Computed values

compound  space group  method  heat of formation [eV/atom]
Ti4PdPtNi2Si4  Pm  HSE06 hybrid DFT  -0.87